Calculated properties

ωB97X-D3(BJ) run on abstraction Si(CH3)4(g) + NH2(g) → Si(CH2)(CH3)3(g) + NH3(g) finished: reaction entropy change ΔS at 298 K and a pressure of 1 bar = 30.6 J/(mol K), zero-point vibrational energy contribution to the heat of reaction = 3.7 kJ/mol